We ran r²SCAN+U on MnCl2 (Pbcn) and found that its net magnetic moment μ is 0.00 μB per atom.

When CoCr2O8 (P-1) is calculated with r²SCAN+U, the net magnetic moment μ is 0.00 μB per atom.